First-principles data

* La2Pt2Au (P4/mbm), neutral Au-on-La antisite defect, 30-atom host supercell, chemical potentials taken from the elemental phases: r2SCAN+SOC (remark: doubtful: it includes the strain energy of another functional's geometry) formation enthalpy 2.69 eV
* AuAg5Te8 (I-4), neutral interstitial Au, 28-atom host supercell, chemical potentials taken from the elemental phases: TM (remark: doubtful: it includes the strain energy of another functional's geometry) formation enthalpy 0.47 eV
* Ti3Co2Al3 (P-62m), neutral Ti-on-Co antisite, 24-atom cell, from the pure elements: r2SCAN+rVV10 (remark: doubtful: it includes the strain energy of another functional's geometry) formation enthalpy 2.28 eV
* Y2GeCl2 (R-3m), neutral interstitial H, 35-atom host supercell, chemical potentials taken from the elemental phases: r2SCAN+D3(BJ)-ATM formation enthalpy 0.39 eV
* CeNi4B (P6/mmm), neutral vacant Ni site (6-fold site), 36-atom host supercell, chemical potentials taken from the elemental phases: MS0 (remark: doubtful: it includes the strain energy of another functional's geometry) formation enthalpy 1.27 eV
* Fe2CoNi3 (Cmmm), neutral interstitial C, 36-atom host supercell, chemical potentials taken from the elemental phases: r2SCAN+rVV10 formation enthalpy 1.43 eV
* LiIO3 (P3), neutral interstitial H, 30-atom host supercell, chemical potentials taken from the elemental phases: r2SCAN meta-GGA (remark: doubtful: two programs disagree under PBEsol) formation enthalpy 1.01 eV
* TiNi6Ge (P4/mmm), neutral Ge-on-Ti antisite defect, 32-atom host supercell, chemical potentials taken from the elemental phases: DFT-LDA (remark: doubtful: it includes the strain energy of another functional's geometry) formation enthalpy 1.16 eV
* TaW3S3Se5 (P3m1), neutral Ta-on-W antisite defect (next to 6 Se), 36-atom host supercell, chemical potentials taken from the elemental phases: rev-vdW-DF2 formation enthalpy -0.60 eV
* HfCuAl5 (P4/mmm), neutral Cu-on-Hf antisite, 28-atom cell, from the pure elements: r2SCAN+SOC formation enthalpy 1.45 eV
* BaMg2MnSe4 (P21/m), neutral Se vacancy (next to 4 Mg), 32-atom cell, from the pure elements: r2SCAN meta-GGA (remark: doubtful: it includes the strain energy of another functional's geometry) formation enthalpy 4.65 eV
* HfPtNiZn (I-4m2), neutral Ni-on-Pt antisite, 32-atom cell, from the pure elements: DFT (PBEsol) formation enthalpy 1.17 eV